Calculated properties

crystal & space group & case & functional & remark & migration barrier [eV] \\
\hline
hexagonal Ru & #194 & vacancy-mediated jump of one Ga solute atom into an adjacent vacant Ru site, 2.64 Å hop along (0.33, 0.67, 0.5) in fractional coordinates & RPBE & not checked against measurements & 0.65 \\